Zn2HgSe3 (Cc), Se_Zn center, position 4a, x/a = 0.0, y/b = 0.42, z/c = 0.0 by HSE06 → transition level ε(+2/+1) measured from the VBM 0.21 eV, transition level ε(+2/+1) measured down from the CBM 1.23 eV, transition level ε(+1/0) measured from the VBM 0.51 eV, transition level ε(+1/0) measured down from the CBM 0.93 eV
Al2Ag2Se3S (C2), N_S center by r2SCAN with HSE06 band edges (remark: further charges may be stable) → no. of unpaired electrons for defect charge 0 1, no. of unpaired electrons for defect charge -1 0.00
ZnSr2O3 (Pnma), Al_Zn center, in the growth regime where the defect forms most readily by r2SCAN with HSE06 band edges → defect formation energy of the +1 charge state for E_F at the valence band edge -2.27 eV, defect formation energy of the 0 charge state for E_F at the valence band edge 2.00 eV
AuAgTa(100) slab (P4/nmm), top layer a half layer of AuAgTa, then AuAgTa by r2SCAN → γ_surf 1.7 J/m^2